Computed values

[PET-OMat-S (machine-learned potential)] Fe4Ni in C2/m, No. 12, (100) biaxial strain, ε_∥ = +3%, ε_⊥ = 0: energy relative to the unstrained cell = 22.16 meV/atom, mean in-plane stress, positive in tension = 10.01 GPa
[r2SCAN+D3(BJ)] ordered Mg0.25Zn0.75O in Amm2, No. 38, uniaxially strained by -3.6% along [010]: energy relative to the unstrained cell = 5.793 meV/atom, uniaxial stress, positive in tension = -4.494 GPa
[PET-OMAD-S (machine-learned potential)] PtS in P42/mmc, +0.5% biaxial strain in the (100) plane: energy relative to the unstrained cell = 0.755 meV/atom, mean in-plane stress, positive in tension = 1.285 GPa
[PBEsol] HfSe2, sheet, +0.8% uniaxial strain in its plane, at right angles to a shortest lattice vector: energy relative to the unstrained cell = 0.500 meV/atom, uniaxial stress, positive in tension = 0.556 N/m
[PET-MAD-S 1.6 (machine-learned potential)] ordered Cd0.5Mg0.5CS3 in R-3, No. 148, (0001) biaxial strain, ε_∥ = +1%, ε_⊥ = 0: energy relative to the unstrained cell = 1.735 meV/atom, mean in-plane stress, positive in tension = 1.411 GPa
[GFN1-xTB (tight binding)] h-boron nitride in P63/mmc, No. 194, (0001) plane strained biaxially by -1%: energy relative to the unstrained cell = 6.400 meV/atom, mean in-plane stress, positive in tension = -11.41 GPa
[PET-OMat-S (machine-learned potential)] In5Al2N7 in C2, No. 5, (001) biaxial strain, ε_∥ = +1.6%, ε_⊥ = 0: energy relative to the unstrained cell = 7.154 meV/atom, mean in-plane stress, positive in tension = 4.791 GPa
[RPBE] BaSrHf2O6 in P4/mmm, +0.8% biaxial strain in the (110) plane: energy relative to the unstrained cell = 1.261 meV/atom, mean in-plane stress, positive in tension = 2.239 GPa
[PET-OMat-S (machine-learned potential)] Hf5N5O2 in C2/m, No. 12, (001) plane strained biaxially by +1.6%: energy relative to the unstrained cell = 9.834 meV/atom, mean in-plane stress, positive in tension = 8.191 GPa
[PBEsol] rock-salt tin telluride, (001) plane strained biaxially by +1%: energy relative to the unstrained cell = 2.590 meV/atom, mean in-plane stress, positive in tension = 1.309 GPa
[rigid-ion Morse (force field)] barium titanate (BaTiO3) in Amm2, No. 38, +3% axial strain along [010] at fixed cross-section (remark: doubtful): energy relative to the unstrained cell = 10.40 meV/atom, uniaxial stress, positive in tension = 8.371 GPa
[SevenNet-l3i5 (machine-learned potential)] CrB-type calcium monosilicide, uniaxially strained by -3% along [010]: energy relative to the unstrained cell = 5.938 meV/atom, uniaxial stress, positive in tension = -2.726 GPa